We ran AM05 on Cd_Mn in MnNi3 (space group P6_3/mmc) (1 of 6 replaced) (remark: doubtful: it includes the strain energy of another functional's geometry) and found that its substitution energy is 0.81 eV.

We ran r2SCAN on Mn_Ru in Ba2LaRuO6 (space group P-1) (1 of 4 replaced) (remark: not the ground state) and found that its substitution energy is -1.17 eV.